cyclo-CCCH(O)CHCHCH adsorbed on Ru(10$\bar{1}$5) | rev-vdW-DF2 | net Bader charge of the adsorbate: -1.31 e | work function change upon adsorption at one adsorbate per 1.35 nm²: -0.39 eV | highest-frequency harmonic mode of the adsorbate: 3046 cm^-1
flake-C13 adsorbed on Mo(321), flake-C13: three fused rings of six bare carbon atoms, around one that they share | rev-vdW-DF2 | net Bader charge of the adsorbate: -4.16 e | work function change upon adsorption at one adsorbate per 1.67 nm²: 0.24 eV | highest-frequency harmonic mode of the adsorbate: 1338 cm^-1